hydrogen-free a-SiOC containing 9 at.% carbon (Si42C10O64 cell), one Xe atom by r2SCAN on r2SCAN+rVV10 geometries (remark: not checked against measurements; the glass is a bond-switching model) → dissolution energy at the most favourable site (referenced to the free gas, negative for binding, 5-cell median) -0.07 eV
amorphous Si36F8O68 representing fluorosilicate glass (SiOF) with 7 at.% F, one NH3 molecule by r2SCAN+rVV10 (remark: not checked against measurements; the glass is a bond-switching model) → dissolution energy at the most favourable site (referenced to the free gas, negative for binding, 5-cell median) -0.61 eV, ΔE_sol with ZPE (most stable site, relative to the free gas, < 0 if bound, median of 5 cells) -0.44 eV
amorphous SiO2 of ordinary density, built by bond switching, one H2 molecule by rev-vdW-DF2 on r2SCAN+rVV10 geometries (remark: not checked against measurements; the glass is a bond-switching model) → dissolution energy at the most favourable site (referenced to the free gas, negative for binding, 5-cell median) -0.12 eV
hydrogen-containing amorphous carbon (36 at.% H, cell formula C96H54), one CO2 molecule by r2SCAN+rVV10 (remark: not checked against measurements; the glass is a bond-switching model; for the intact gas, which may also react with the glass) → dissolution energy at the most favourable site (referenced to the free gas, negative for binding, 5-cell median) -0.45 eV, ΔE_sol with ZPE (most stable site, relative to the free gas, < 0 if bound, median of 5 cells) -0.43 eV
BPSG with an atomic ratio B:P:Si = 3:2:14 (modeled as Si28B6P4O75), one CO2 molecule by rev-vdW-DF2 on r2SCAN+rVV10 geometries (remark: not checked against measurements; the glass is a bond-switching model) → dissolution energy at the most favourable site (referenced to the free gas, negative for binding, 5-cell median) -0.38 eV
porous organosilicate glass (SiCOH) with two methyl groups to three Si (modelled as Si27C18O45H54), one CO molecule by rev-vdW-DF2 on r2SCAN+rVV10 geometries (remark: not checked against measurements; the glass is a bond-switching model) → dissolution energy at the most favourable site (referenced to the free gas, negative for binding, 5-cell median) -0.22 eV
amorphous SiOCN with 11% H (modelled as Si40O40N18C10H14), one H2 molecule by rev-vdW-DF2 on r2SCAN+rVV10 geometries (remark: not checked against measurements; the glass is a bond-switching model) → dissolution energy at the most favourable site (referenced to the free gas, negative for binding, 5-cell median) -0.15 eV
Si32C16O48H32 supercell representing OSG (SiCOH) with one CH2 bridge per three oxygen bridges, one Xe atom by r2SCAN on r2SCAN+rVV10 geometries (remark: not checked against measurements; the glass is a bond-switching model) → dissolution energy at the most favourable site (referenced to the free gas, negative for binding, 5-cell median) -0.10 eV
amorphous HfSiO4, one H2O molecule by rev-vdW-DF2 on r2SCAN+rVV10 geometries (remark: not checked against measurements; a learned potential made the glass; for the intact gas, which may also react with the glass) → dissolution energy at the most favourable site (referenced to the free gas, negative for binding, 5-cell median) -1.25 eV
phosphosilicate glass (PSG) with P:Si = 1:8 (Si32P4O74 model), one N2 molecule by r2SCAN on r2SCAN+rVV10 geometries (remark: not checked against measurements; the glass is a bond-switching model) → dissolution energy at the most favourable site (referenced to the free gas, negative for binding, 5-cell median) -0.04 eV
amorphous hydrogenated silicon nitride (SiN:H) with 20 atomic percent hydrogen (simulation cell Si44N62H26), one H2 molecule by rev-vdW-DF2 on r2SCAN+rVV10 geometries (remark: not checked against measurements; the glass is a bond-switching model) → dissolution energy at the most favourable site (referenced to the free gas, negative for binding, 5-cell median) -0.06 eV
amorphous Si46N32C26H28 (SiCN:H, [H] = 21 at.%), one CO2 molecule by rev-vdW-DF2 on r2SCAN+rVV10 geometries (remark: not checked against measurements; the glass is a bond-switching model; for the intact gas, which may also react with the glass; in some cells counted from a lower form of the glass) → dissolution energy at the most favourable site (referenced to the free gas, negative for binding, 5-cell median) -0.35 eV
a-Si:H with 10 at.% H (H12Si108 model), one triplet O2 molecule by PBE0-D3(BJ) on r2SCAN+rVV10 geometries (remark: not checked against measurements; a learned potential made the glass; the search can miss sites where the gas takes an electron or reacts; for the intact gas, which may also react with the glass; in some cells the gas is partly an ion, which semilocal DFT favours, or some of the gas's spin passes to the glass, or another electronic state may be lower) → dissolution energy at the most favourable site (referenced to the free gas, negative for binding, 5-cell median) 0.00 eV
vitreous AlN, one He atom by rev-vdW-DF2 on r2SCAN+rVV10 geometries (remark: not checked against measurements; a learned potential made the glass) → dissolution energy at the most favourable site (referenced to the free gas, negative for binding, 5-cell median) 0.59 eV
organosilicate glass (SiCOH) with one methyl group to each Si (modelled as Si22C22O33H66), one Ar atom by r2SCAN+rVV10 (remark: not checked against measurements; the glass is a bond-switching model) → dissolution energy at the most favourable site (referenced to the free gas, negative for binding, 5-cell median) -0.18 eV, ΔE_sol with ZPE (most stable site, relative to the free gas, < 0 if bound, median of 5 cells) -0.17 eV
organosilicate glass (SiCOH) with one methyl group to three Si (modelled as Si30C10O55H30), one He atom by r2SCAN+rVV10 (remark: not checked against measurements; the glass is a bond-switching model) → dissolution energy at the most favourable site (referenced to the free gas, negative for binding, 5-cell median) -0.03 eV, ΔE_sol with ZPE (most stable site, relative to the free gas, < 0 if bound, median of 5 cells) -0.02 eV